HSE06@PBE gives ordered Sn0.5Si0.5O2 (Cmmm) (shear strain of +6.75% between the [001] and [010] directions) a computed band gap of 4.13 eV. rSCAN gives BaAl2ZrO6 (R32) a computed band gap of 3.46 eV.